First-principles data

CsAlW2O8 (cesium aluminum tungstate) in R-3m, rhombohedral by r²SCAN -> high-frequency dielectric constant ε_∞ (r2SCAN) 2.55
Ca3MgTe4 in R-3m, rhombohedral by r²SCAN -> high-frequency dielectric constant ε_∞ (r2SCAN) 6.28
CsK2TlNbO3F3 in I4mm, tetragonal by r²SCAN -> high-frequency dielectric constant ε_∞ (r2SCAN) 3.23
TlGa2(BO3)3 in P-3c1, trigonal by r²SCAN -> high-frequency dielectric constant ε_∞ (r2SCAN) 3.79
Na2TaNbTe4 in P-6m2 by r²SCAN -> high-frequency dielectric constant ε_∞ (r2SCAN) 13.58
pyrochlore scandium disilicate by r²SCAN -> high-frequency dielectric constant ε_∞ (r2SCAN) 4.11
CF-type monocalcium aluminate by r²SCAN -> high-frequency dielectric constant ε_∞ (r2SCAN) 3.34
AlGeTe in R-3m by r²SCAN -> high-frequency dielectric constant ε_∞ (r2SCAN) 8.98
K3NbTeS3 in Pm, monoclinic by r²SCAN -> high-frequency dielectric constant ε_∞ (r2SCAN) 4.10
Sr2Ag2SeSF2 in Pmma by r²SCAN -> high-frequency dielectric constant ε_∞ (r2SCAN) 4.90
Cd2SnGeN4 in Pmn21 by r²SCAN -> high-frequency dielectric constant ε_∞ (r2SCAN) 8.03
Cs11La13N2Se3S20 in Pm, monoclinic by r²SCAN -> high-frequency dielectric constant ε_∞ (r2SCAN) 4.75
Tl4BeAl4Si2S13 in I-4c2 by r²SCAN -> high-frequency dielectric constant ε_∞ (r2SCAN) 4.61
NaCa4B3N6 in R-3m, rhombohedral by r²SCAN -> high-frequency dielectric constant ε_∞ (r2SCAN) 3.95
BaSrCaH2S2 in I4mm, tetragonal by r²SCAN -> high-frequency dielectric constant ε_∞ (r2SCAN) 4.15
YHf5Zr10O29F in P1, triclinic by r²SCAN -> high-frequency dielectric constant ε_∞ (r2SCAN) 5.47